Q: What does MACE-MPA-0 (machine-learned potential) give for a neutral vacant Na site (Va_Na) (3-fold site) in Na2S [Pnma] (24-atom simulation cell, S-rich chemical potentials)?
A: The defect formation enthalpy ΔHf is 0.36 eV.

Task: estimate the MACE-MPA-0 (machine-learned potential) result for a neutral Ge self-interstitial (Ge_i) in GeSi15 [Cm] (48-atom simulation cell, Si-rich chemical potentials).
Answer: defect formation enthalpy ΔHf 0.17 eV

Task: estimate the r²SCAN+D3(BJ) result for a neutral vacant Al site (Va_Al) (4-fold site) in Al4GeO8 [C2/m] (relative to the pure elements, supercell of 26 atoms) (remark: doubtful: it includes the strain energy of another functional's geometry).
Answer: defect formation enthalpy ΔHf 12.91 eV

Q: What does WC give for a neutral Mn-on-Ta antisite (site 2 of 2) in Ta4MnS8 [P63/mmc] (26-atom cell, from the pure elements) (remark: doubtful: it includes the strain energy of another functional's geometry)?
A: The defect formation enthalpy ΔHf is 2.04 eV.

Task: estimate the DFT-PBE result for a neutral vacant O site (Va_O) (site 5 of 5) in tavorite LiHFePO5 (relative to the pure elements, supercell of 36 atoms) (remark: not the ground state; doubtful).
Answer: defect formation enthalpy ΔHf 4.42 eV

Q: What does PBE+D3(BJ) give for a neutral As vacancy in Al3As2Sb [I-4m2] (54-atom cell, from the pure elements) (remark: doubtful: it includes the strain energy of another functional's geometry)?
A: The defect formation enthalpy ΔHf is 3.87 eV.

Task: estimate the PET-MAD-S 1.6 (machine-learned potential) result for a neutral vacant S site (Va_S) in TaMoS2Se2 [P-6m2] (relative to the pure elements, supercell of 24 atoms) (remark: doubtful: it includes the strain energy of another functional's geometry).
Answer: defect formation enthalpy ΔHf 3.41 eV

Task: estimate the DFT (LDA) result for a neutral Sn self-interstitial (Sn_i) in SnPt2S3Se3 [P3m1] (relative to the pure elements, supercell of 36 atoms) (remark: doubtful: it includes the strain energy of another functional's geometry).
Answer: defect formation enthalpy ΔHf 0.28 eV

Task: estimate the PET-OMat-S (machine-learned potential) result for a neutral Cu self-interstitial (Cu_i) in CuInSe2 [P-4m2] (relative to the pure elements, supercell of 32 atoms).
Answer: defect formation enthalpy ΔHf 1.32 eV

Task: estimate the DFT-PBEsol result for a neutral vacant Si site (Va_Si) (site 1 of 7) in W2Mo2GeSi7 [Pm] (relative to the pure elements, supercell of 24 atoms).
Answer: defect formation enthalpy ΔHf 2.89 eV

Task: estimate the DFT-PBEsol result for a neutral Ga self-interstitial (Ga_i) in Ga2AlP3 [Imm2] (relative to the pure elements, supercell of 30 atoms).
Answer: defect formation enthalpy ΔHf 3.34 eV

Q: What does DFT-PBEsol give for a neutral W antisite on the Nb site (W_Nb) in NbW4 [I4/mmm] (25-atom simulation cell, Nb-rich chemical potentials)?
A: The defect formation enthalpy ΔHf is 0.26 eV.

Q: What does DFT-r2SCAN give for a neutral vacant Si site (Va_Si) (site 1 of 2) in Sr3CaSi8 [R32] (relative to the pure elements, supercell of 24 atoms)?
A: The defect formation enthalpy ΔHf is 1.19 eV.

Q: What does DFT-PBEsol give for a neutral Cd vacancy (site 2 of 3) in Cd3Be3S5Se [P3m1] (36-atom cell, from the pure elements)?
A: The defect formation enthalpy ΔHf is 3.03 eV.

Task: estimate the DFT-PBEsol result for a neutral vacant O site (Va_O) (4-fold site) in Sr2GaTaO6 [I4/m] (relative to the pure elements, supercell of 30 atoms).
Answer: defect formation enthalpy ΔHf 5.47 eV

Task: estimate the DFT-PBEsol result for a neutral vacant Pd site (Va_Pd) (next to 5 Al and 7 Pd) in Pd5Al3 [Pbam] (32-atom simulation cell, Al-rich chemical potentials).
Answer: defect formation enthalpy ΔHf 0.38 eV

Task: estimate the PET-OMat-S (machine-learned potential) result for a neutral vacant Cr site (Va_Cr) in CuCrS2 [R3m] (biaxially strained by +3% in the (0001) plane, supercell of 28 atoms, pure-element chemical potentials).
Answer: defect formation enthalpy ΔHf 2.23 eV

Task: estimate the PET-OMAD-S (machine-learned potential) result for a neutral Zr antisite on the Hf site (Zr_Hf) in Hf3ZrN4 [Pm-3m] (relative to the pure elements, supercell of 32 atoms).
Answer: defect formation enthalpy ΔHf -0.14 eV

Task: estimate the DFT-PBEsol result for a neutral vacant I site (Va_I) (site 2 of 2) in TlPbI3 [Cmcm] (relative to the pure elements, supercell of 30 atoms).
Answer: defect formation enthalpy ΔHf 2.52 eV

Q: What does DFT-r2SCAN give for a neutral Cu vacancy in IrCuAl2 [Cmme] (32-atom cell, from the pure elements)?
A: The defect formation enthalpy ΔHf is 0.72 eV.

Q: What does r²SCAN+D3(BJ) give for a neutral vacant H site (Va_H) (site 1 of 3) in H5As3O10 [P-1] (relative to the pure elements, supercell of 36 atoms)?
A: The defect formation enthalpy ΔHf is 3.21 eV.

Task: estimate the DFT-r2SCAN result for neutral interstitial N (N_i) in orthorhombic PdGe (32-atom simulation cell, Ge-rich chemical potentials) (remark: doubtful: it includes the strain energy of another functional's geometry).
Answer: defect formation enthalpy ΔHf 2.74 eV

Task: estimate the vdW-DF-cx result for a neutral Al-on-As antisite in Al2AsP [P-4m2] (32-atom cell, from the pure elements) (remark: doubtful: it includes the strain energy of another functional's geometry).
Answer: defect formation enthalpy ΔHf 3.91 eV

Q: What does DFT-PBE give for a neutral Se-on-Mo antisite in WMoSe4 [P-3m1] (36-atom cell, from the pure elements) (remark: doubtful: it includes the strain energy of another functional's geometry)?
A: The defect formation enthalpy ΔHf is 5.17 eV.

Task: estimate the DFT-PBE result for a neutral vacant Ga site (Va_Ga) in Sc2InGaO6 [R3] (relative to the pure elements, supercell of 40 atoms) (remark: doubtful: it includes the strain energy of another functional's geometry).
Answer: defect formation enthalpy ΔHf 9.00 eV

Task: estimate the PET-OMat-S+D3(BJ) (machine-learned potential) result for a neutral Se vacancy (site 4 of 4) in Cd4ZnSe4Te [Cm] (30-atom cell, from the pure elements).
Answer: defect formation enthalpy ΔHf 2.80 eV

Task: estimate the PET-OMat-S (machine-learned potential) result for a neutral S interstitial in Co3S4 [I41/amd] (28-atom cell, Co-rich).
Answer: defect formation enthalpy ΔHf 3.39 eV

Task: estimate the MACE-MPA-0 (machine-learned potential) result for neutral interstitial H (H_i) in CrB [Cmcm] (24-atom simulation cell, Cr-rich chemical potentials).
Answer: defect formation enthalpy ΔHf 0.75 eV

Task: estimate the MACE-MPA-0 (machine-learned potential) result for a neutral vacant C site (Va_C) (site 4 of 6) in HfSiC2 [P3m1] (relative to the pure elements, supercell of 36 atoms).
Answer: defect formation enthalpy ΔHf 0.60 eV

Task: estimate the LAK result for a neutral W-on-Ta antisite in TaWO4 [Cmmm] (24-atom cell, from the pure elements) (remark: doubtful: it includes the strain energy of another functional's geometry).
Answer: defect formation enthalpy ΔHf 1.20 eV

Q: What does DFT-r2SCAN give for a neutral vacant N site (Va_N) (5-fold site) in Ta4N5 [I4/m] (36-atom simulation cell, Ta-rich chemical potentials)?
A: The defect formation enthalpy ΔHf is 0.60 eV.

Task: estimate the r²SCAN+rVV10 result for a neutral vacant Ge site (Va_Ge) (next to 3 Te and 1 Ti) in HfTiGe2Te8 [Cm] (relative to the pure elements, supercell of 36 atoms) (remark: doubtful: it includes the strain energy of another functional's geometry).
Answer: defect formation enthalpy ΔHf 1.55 eV